First-principles data

| compound | symmetry | functional | remark | calculated energy gap [eV] |
|---|---|---|---|---|
| In5RhY3 | P-62m | DFT (r2SCAN) | - | 0.00 |
| Nb2YO5N | P1 | hybrid DFT (HSE06) | - | 3.64 |
| C26H40O2 | P-1 | r²SCAN+rVV10 | - | 3.12 |
| CuEr2KSe4 | Cmcm | DFT (r2SCAN) | 4f levels left out | 1.14 |
| ZrPuRb2Te4 | P2/m | hybrid DFT (HSE06) | - | 0.00 |
| TlH2PO3Se | Cm | hybrid DFT (HSE06) | - | 3.90 |
| Hf2Cu2Zn | P4/mbm | DFT (r2SCAN) | - | 0.00 |
| RbCr(SO4)2 | P-3 | hybrid DFT (HSE06) | - | 5.01 |
| KNa4Cl5 | R-3m | hybrid DFT (HSE06) | - | 6.45 |
| NaSn2P3O12 | R-3 | hybrid DFT (HSE06) | - | 5.77 |
| UBi3Rb3S8 | R-3m | r²SCAN+rVV10 | - | 1.02 |
| Ba2RbSbO5 | Immm | hybrid DFT (HSE06) | - | 4.22 |
| Sn2In2Sr3 | Immm | hybrid DFT (HSE06) | - | 0.00 |
| Mg3SnC4O12 | R32 | DFT (r2SCAN) | - | 4.36 |
| Al3Ir2Ca | Cmcm | DFT (r2SCAN) | - | 0.00 |
| Y6PdSe3S2 | C2/m | hybrid DFT (HSE06) | - | 0.00 |
| Ba2SiAs3 | Cmce | hybrid DFT (HSE06) | - | 0.00 |
| La6TeO12 | R-3 | GW (G0W0 from r²SCAN) | - | 5.18 |
| Pb3O5C | Pnma | hybrid DFT (HSE06) | - | 3.52 |
| CaPdC2O6 | R-3 | DFT (r2SCAN) | - | 1.83 |
| Sc3Ge | P42/n | DFT (r2SCAN) | - | 0.00 |
| ZrPu2Rb2S6 | C2/m | hybrid DFT (HSE06) | - | 2.15 |
| Sn4Cu4Hf3 | I-42m | hybrid DFT (HSE06) | - | 0.00 |
| MnCa4N4 | P-1 | hybrid DFT (HSE06) | - | 1.37 |